DFT results

Task: estimate the HISS result for SrSb<sub>2</sub>HfO<sub>6</sub> [R3, #146] (remark: doubtful).
Answer: Debye characteristic temperature from elastic data 246.3 K